TiTaCo6 in Fm-3m, (100) surface, no spin by GGA-PBEsol => specific surface energy 3.32 J m-2